First-principles data

Compound, Space group, System, Method, Remark, Result, measured
orthorhombic Hf₃As₂, Pnma, -, r2SCAN meta-GGA, -, shear modulus 73 GPa; Young's modulus (Y) 187 GPa, -
orthorhombic SmRh₃Ge₂, Imma, -, r2SCAN meta-GGA, -, ΔHf -0.90 eV atom⁻¹, -
trigonal Cu₁₈Sc₁₇SbO₃₆, P-3m1, -, r2SCANh, -, ΔHf -2.53 eV atom⁻¹, -
La11Y12SbO24(O2)12, Cm, (001) surface, r2SCAN meta-GGA, -, surface energy σ 0.85 J/m^2, -
tetragonal Ga₄As₃Se, I-42m, -, r2SCAN+rVV10, -, bulk modulus B 54 GPa, -
tetragonal MoO(SO₄), P4/n, -, HSE06 hybrid DFT, the magnetic order is undecided, net magnetic moment μ 0.00 μB/atom, -
rhombohedral Sr₇CdAl₁₂O₂₄Se₂, R3m, (01-12) slab, r2SCAN meta-GGA, may be polar, surface energy σ 1.30 J/m^2, -
tetragonal Sc₁₂ZrAl₃, P4/mmm, -, r2SCAN meta-GGA, -, atomic volume 22.5 Å³/atom, -
hexagonal SmPt₂Zn₃, P6/mmm, (10-10) slab, r2SCAN meta-GGA, "on the SmZn side of (10−10), C next to Sm, H to Sm and Zn", "Ea(CH₄* dissociation, r2SCAN) 1.01 eV; r2SCAN activation energy for CH₄ dissociation from the gas phase 0.834 eV; r²SCAN transition state energy for dissociative chemisorption of CH₄ 0.83 eV", -
ZnMnFe4O8, F-43m, -, r2SCAN+U, -, net magnetic moment μ 1.07 μB/atom, "Mn0.5Zn0.5Fe2O4 (alloy, spinel, Fd-3m): saturation moment per atom 1 μB"
tetragonal V₂Ru, I4/mmm, -, r2SCAN meta-GGA, -, shear modulus 113 GPa; Young's modulus (Y) 296 GPa, -
palmierite-type barium phosphate, -, F_O, "r2SCAN, against HSE06's band edges", -, donor level below the CBM 2.55 eV; acceptor ionization energy 4.45 eV; depth of the deepest CTL from the closest band edge 2.55 eV, -
orthorhombic Na₂LiAlP₂, Ibam, -, r2SCAN+rVV10, -, shear modulus 29 GPa; Young's modulus (Y) 71 GPa, -
orthorhombic Hg₃CdSe₄, Pmn2₁, -, r2SCANh, -, calculated minimum direct energy gap 0.28 eV; crystallographic density Dx 7.34 g/cm^3; decomposition energy ΔEd (compound minus competing phases) 6 meV/atom, -
tetragonal Ca₂Eu₂In₂N, I4₁/amd, -, r2SCAN meta-GGA, the magnetic order is undecided, net magnetic moment μ 0.00 μB/atom, -
triclinic HfZr₃O₈, P-1, -, r2SCAN meta-GGA, -, ΔHf -3.76 eV atom⁻¹, -
monoclinic Sr₂Bi₂O₂Te₃, C2/m, -, r2SCAN meta-GGA, -, shear modulus 16 GPa; Young's modulus (Y) 40 GPa, -
tetragonal BaGaAlS₄, P4/nbm, -, r2SCAN meta-GGA, -, crystallographic density Dx 3.31 g/cm^3; decomposition energy ΔEd (compound minus competing phases) 9 meV/atom; cohesive energy Ec 4.46 eV atom⁻¹, -
monoclinic Th₂Ru, C2/m, -, r2SCAN meta-GGA, -, atomic volume 26.4 Å³/atom, -
LiAlTeSe, Cc, (010) surface, r2SCAN+rVV10, -, electron affinity (semilocal DFT) 3.27 eV; IE (semilocal DFT) 6.02 eV, -
tetragonal Ag₂BeSnTe₄, I-42m, -, r2SCAN meta-GGA, -, bulk modulus B 46 GPa, -
tetragonal MoRh₆Sn, P4/mmm, -, r2SCAN meta-GGA, -, atomic volume 14.6 Å³/atom, -
tetragonal AgCuZnSnTe₄, I-4, -, r2SCAN+rVV10, -, crystallographic density Dx 6.02 g/cm^3; cohesive energy Ec 3.05 eV atom⁻¹, -
FeGa3, P42/mnm, -, HSE06 hybrid DFT, -, calculated band gap 0.97 eV, -
orthorhombic Cd₃Zn₂TeS₄, Imm2, -, DD-r2SCANH with spin-orbit coupling, -, difference between the lowest direct and fundamental band gaps (E_dir − Eg) in DD-r2SCANH 0.00 eV, -
tetragonal Mn₃FeCo₄, P4/mmm, -, r2SCAN meta-GGA, -, ΔHf -0.16 eV atom⁻¹, -
rhombohedral Ru₅Ir₄, R-3m, -, r2SCAN meta-GGA, -, atomic volume 13.8 Å³/atom, -
Li3Cu2O4, C2/m, -, r2SCAN meta-GGA, -, crystallographic density Dx 4.04 g/cm^3; decomposition energy ΔEd (compound minus competing phases) 8 meV/atom; cohesive energy Ec 4.08 eV atom⁻¹; D(EF) 0.26 per eV per atom, -
tetragonal Ca₄Bi₂O, I4/mmm, neutral V_Ca, r2SCAN+rVV10, -, M_tot(with vacancy) − M_tot(pristine) 0.00 μB, -
tetragonal CrGeSbO₆, P4₂nm, (110) slab, "HSE06, as a correction to r2SCAN+U+rVV10", -, HSE06 depth of the valence band maximum below the vacuum level 8.78 eV; depth of the HSE06 conduction band edge below the vacuum level at the most stable surface 4.98 eV, -
orthorhombic palladium dioxide, Pnnm, -, r2SCAN meta-GGA, -, ΔHf -0.45 eV atom⁻¹, -
In2SbP, P-4m2, -, r2SCAN meta-GGA, -, bulk modulus B 54 GPa, -